Computed values

Si8CGe7 (Pmm2), Ga_Si defect (site 4 of 6), 1 in 16 | PET-OMAD-S (machine-learned potential) | substitution energy E_sub 0.45 eV
Pt2AgS3 (P-3m1) | evGW0@r²SCAN | calculated E_gap 0.27 eV
Hf2Sn2S5Se3 (P3m1), neutral Va_S defect (site 5 of 5), 48-atom cell | r²SCAN+D3(BJ)-ATM (remark: doubtful: the moment doesn't fit the electron count, so bands are partly filled on this k-mesh) | net spin magnetic moment per cell 1.543 μB | largest local magnetic moment (spin contribution) 0.167 μB
Tl3SeF(010) slab (P2_1/m), 4.2 Å film | BEEF-vdW | ionisation energy 4.35 eV
Nb3SnS6 (P6_322) | DFT-HSE06 | DOS within ~0.4 eV of EF 0.263 states/eV per atom
Sc5RhAg4 (P4/mmm), Hf_Sc defect (next to 8 Ag), 1 in 20 | DFT-r2SCAN | substitution energy E_sub 0.88 eV
Ca3CoRhO6 (R-3c), In_Rh defect, 1 in 4 | DFT-r2SCAN (remark: doubtful: the run may have ended in a false, metastable or unconverged electronic or spin state) | DOS within ~0.4 eV of EF 0.368 states/eV per atom | spin polarization near the Fermi level -75.41 %
RhNiCu2 (C2/m), (010) surface, 7.7 Å film | DFT-HSE06 (remark: doubtful: it includes the strain energy of another functional's geometry) | specific surface energy 1.14 J/m²
InGa3Se4 (Pmm2), Sb_Se defect (site 2 of 4), 1 in 16 | r²SCAN+rVV10 (remark: doubtful) | calculated max. energy gap near EF 0.771 eV
GeSiC(010) slab (Cm), 8.3 Å film | DFT-HSE06 | calculated E_gap 0.00 eV
Zr4NiGa (I422), neutral Ni-on-Zr antisite, 24-atom cell | DFT (LDA) | DOS within ~0.4 eV of EF 1.136 states/eV per atom
Mg3HfAu4 (P4/mmm), Li substituting for Mg (site 1 of 2), 1 in 12 | DFT-r2SCAN | lattice constant a 3.231 Å | lattice parameter c 13.66 Å | mean dopant-site bond length (CN = 8) 2.760 Å | ΔV_atom/V_atom -0.866 %
Mo2Zn(10-10) slab (P-3m1), 11.5 Å film | DFT-r2SCAN | specific surface energy 3.15 J/m²
MoW3Sb6 (Cm) | PET-MAD-S 1.6 (machine-learned potential) | Hill-averaged shear modulus GH 58.25 GPa | Young's modulus (Voigt–Reuss–Hill average) 146.5 GPa | highest phonon frequency at q = 0 for the cell used in the calculation 274.7 1/cm | formation energy referenced to the C2/m phases of Mo2Sb3 and W2Sb3 -2.717 meV atom⁻¹ | Hill-averaged Poisson ratio 0.257 | isotropic aggregate VP 4.084 km/s
delafossite copper aluminum dioxide (R-3m), Bi_Cu defect, 1 in 13 | SevenNet-l3i5 (machine-learned potential) | substitution energy E_sub 1.46 eV
MgZn2-type BaMg2, neutral Va_Mg defect (12-fold site), 36-atom cell, Ba-rich | DFT-r2SCAN | energy of formation 0.68 eV
LaY2ScP4 (P2/m), neutral Sc_i defect, 32-atom cell, from the pure elements | r²SCAN+SOC | energy of formation 1.73 eV
Ti2InN MAX phase, Cr_Ti defect, 1 in 16 | DFT-PBEsol | DOS within ~0.4 eV of EF 0.553 states/eV per atom | spin polarization near the Fermi level -0.31 % | net spin magnetic moment per cell 1.132 μB | largest local magnetic moment (spin contribution) 1.203 μB
vanadium disilicide (VSi2) (I4/mmm), neutral vanadium antisite on the Si site, 27-atom cell | DFT-r2SCAN | DOS within ~0.4 eV of EF 0.453 states/eV per atom
ScAlNb2O8 (Cm), neutral Al-on-Nb antisite (5-fold site), 36-atom cell | DFT-PBEsol | net spin magnetic moment per cell 2 μB | largest local magnetic moment (spin contribution) 0.917 μB
BaSr3O4 (Amm2) | DFT-PBEsol (remark: doubtful: the cell and its end members may not have kept one structure) | formation energy referenced to the P42/mnm phases of BaO and SrO 7.144 meV atom⁻¹
Rb4K2Fe2O5 (Cm), neutral Va_O defect (site 2 of 3), 26-atom cell | DFT-r2SCAN | average outward displacement of the defect's nearest neighbors 0.466 Å | largest atomic shift in the host crystal 0.468 Å
Y2FeAl5Ga (I4mm) | DFT-PBEsol | volume per atom 17.7 Å^3/atom
cesium tetrafluoroarsenite (CsAsF4) (C2), (100) surface plane, 15.2 Å film | HSEsol+SOC | calculated Eg^dir 6.298 eV